First-principles data

CoAg in P-6m2, #187, (11-20) facet, film 9.5 angstroms in thickness by DFT (PBE) → net spin moment 0.89 μB/atom
AuAg3 in P63/mmc, #194, (0001) facet, film 7.1 angstroms in thickness by DFT-LDA → WF 5.14 eV
AlSb in Cmcm, #63, (100) facet, film 5.5 angstroms in thickness by DFT-LDA (remark: doubtful: it includes the strain energy of another functional's geometry) → γ_surf 0.47 J/m2
InAlAsSb in R3m, #160, (11-20) facet, film 8.7 angstroms in thickness by PW91 → ionization energy 4.81 eV
In2GaP2As in Imm2, (010) surface, 6.1 Å film by HSE06@PBE → calculated direct band gap 1.476 eV
In2AsP in P-4m2, #115 by DFT (r2SCAN) → Voigt–Reuss–Hill shear modulus 31.53 GPa, formation energy referenced to the F-43m phases of InAs and InP 5.528 meV atom⁻¹, isotropic Poisson ratio (VRH) 0.285, polycrystalline longitudinal sound velocity 4.519 km/s, S-wave velocity of the polycrystalline material 2.476 km/s, Debye temperature from elastic wave velocities 273.7 K
SrH2 in Fm-3m, #225, (311) facet, film 10.6 angstroms in thickness by HSE06@PBE → ionization energy 4.55 eV
Ni3In2Sb2 in C2/m, #12, (001) facet, film 14.9 angstroms in thickness by PET-OMat-S (machine-learned potential) → γ_surf 0.60 J/m2
α-quartz SiO2 in P3121, (0001) surface, 5.5 Å film by DFT (PBE) → E_vac − E_CBM 4.84 eV; vs experiment: SiO2 (phase not stated): electron affinity 0.9 eV
In6C3Te2S in Cm, #8 by MACE-MPA-0 (machine-learned potential) → ΔEf 0.41 eV per atom
TiTaNbAl9 in Cm, #8 by PET-OMAD-S (machine-learned potential) → compression modulus 113 GPa
In3GaN3As in P3m1, #156, (11-20) facet, film 7.1 angstroms in thickness by revPBE+D3(BJ) (remark: doubtful: the gap is so narrow that the bands may be crossed or inverted) → calculated energy gap 0.13 eV